Simulation summary

RPBE gives the asymmetric 40.5° grain boundary (5 -14 3)/(-5 -13 6) (Σ23) in fcc Cu (remark: not checked against measurements) a grain-boundary energy γGB of 0.85 J/m².
GGA-PBEsol gives the Σ17(410) symmetric tilt grain boundary with rotation axis [001] in bcc molybdenum (remark: the same calculation in r2SCAN missed its lab check) a grain-boundary energy, γGB of 2.077 J/m².
RPBE predicts that the asymmetric 27.8° grain boundary (2 -8 7)/(-10 4 1) (Σ13) in CsCl-type IrAl (remark: not checked against measurements) has a grain-boundary energy γGB of 1.42 J/m².
GGA-PBEsol gives (22-41)[1-100] symmetric tilt grain boundary in hcp Zr (remark: the same calculation in r2SCAN missed its lab check; may depend on the cell's size; the boundary is a wide layer) a grain-boundary energy, γGB of 0.511 J/m².
RPBE gives the Σ55 (756)[11-2] symmetric tilt grain boundary in fcc Al (remark: the same calculation in r2SCAN missed its lab check) a grain-boundary energy, γGB of 0.414 J/m².
RPBE gives the Σ27 (115)[1-10] symmetric tilt grain boundary in fcc Ir (remark: the same calculation in r2SCAN missed its lab check) a grain-boundary energy, γGB of 1.510 J/m².